At the r2SCAN+SOC level, Co$_{2}$Fe$_{8}$Ge (space group C2/m) shows a MAE/V of 1.25 MJ/m³, a MAE of 0.10 meV per magnetic atom, a magnetic anisotropy field H$_{K}$ of 1.4 T, a magnetic hardness parameter √(K/(μ₀M_s²)) of 0.56, an upper bound on (BH)_max of 1002 kJ/m³ and a total spin magnetisation (μ₀M_spin) of 2.24 T.
At the HSE06 level, InRuF6 (space group C2/m) shows a calculated energy band gap of 2.84 eV.
At the r2SCAN level, ordered Ta$_{0.5}$Nb$_{0.5}$Pd$_{3}$ (space group Pmm2) shows a cell volume per atom of 15.2 A^3/atom.
According to r2SCAN, ilmenite cadmium metastannate (space group R$\bar{3}$) has an electron effective mass of 0.21 m0.
At the r2SCAN+rVV10 level, Ba2InSbTe5 (space group Cmc21) shows a shortest In–Te distance of 2.76 angstrom, a shortest Sb–Te distance of 2.85 angstrom and a shortest Ba–Te distance of 3.47 angstrom.
At the r2SCAN level, MgLiNaSe$_{2}$ (space group P3m1) shows a formation enthalpy of -1.43 eV atom⁻¹.
At the r2SCAN+rVV10 level, SnS$_{2}$ (tin disulfide) (space group R$\bar{3}$m) shows an electron density-of-states effective mass of 1.9 m0, a N$_{c}$ at room temperature of 6.4e+19 per cm³, an energy separation between the two lowest conduction bands of 0.25 eV, an effective mass (holes) of 1.2 m0, a m$_{h}$* (DOS) of 5.3 m0 and a N$_{V}$ (300 K) of 3.1e+20 per cm³.
At the r2SCAN level, Na$_{2}$NbO$_{6}$As (space group C2/c) shows an electron effective mass along the c axis of 0.93 m0 and an effective mass of electrons along the crystallographic b axis of 12 m0.
At the r2SCAN+rVV10 level, U$_{3}$Na$_{2}$Se$_{8}$ (space group C2/m) shows a number of electrons in occupied 6d states per U atom of 2.5, a number of electrons in occupied 5f states per U atom of 2.8, a VBM-referenced center of mass of the occupied U 5f partial DOS of -1.17 eV, a number of electrons in occupied 4p states per Se atom of 4.4 and a VBM-referenced center of mass of the occupied Se 4p partial DOS of -2.31 eV.
According to r2SCAN, SnGaAu$_{2}$Sr (space group P4/nmm) has an average Bader volume per Sr atom of 19.5 Å^3, an average Bader volume per Au atom of 27.7 Å^3, an average Bader volume per Ga atom of 16.3 Å^3 and an average Bader volume per Sn atom of 24.7 Å^3.
According to r2SCAN+U, ZrUAcO$_{6}$ (space group P$\bar{3}$1c) has a magnetic moment per atom of 0.11 μ_B/atom.
According to r2SCAN, SrBr$_{2}$·2H$_{2}$O (space group C2/c) has an energy above hull (E$_{hull}$) of 0.0 meV/atom, a crystal binding energy relative to isolated atoms of 3.70 eV atom⁻¹ and a crystal density of 3.48 g/cc.